First-principles data

formula & theory & nuclear spin memories per defect & T2* (Ramsey) [µs] & T2^Hahn [ms] \\
\hline
NV⁻ in 3C-SiC at (+0.8, +0.8, 0)% strain, 5% ¹³C and 4.7% ²⁹Si & VASP (HSE06) and PyCCE & 1.09 & 1.17 & 0.860 \\
NV⁻ in diamond ([¹³C] = 2.2%) & VASP (PBE) and PyCCE & 0.651 & 1.33 & 0.462 \\